crystal, space group, system, functional, remark, ²⁹Si isotropic hf coupling (A_xx + A_yy + A_zz)/3 [MHz], silicon-29 dipolar hyperfine coupling constant (A∥ − A_iso)/2 [MHz]
diamond cubic Si, Fd-3m, "Al on Si's site next to Au on Si's site, charge +1, spin 1/2, about Cs symmetry, nucleus: Si with 4 Si at 2.35 to 2.36 Å, 3.74 Å from the atom with the most spin, mean of 2 alike", DD-PBE0 on HSE06 geometries, the isotropic part lacks core polarization, -11.4, -4.16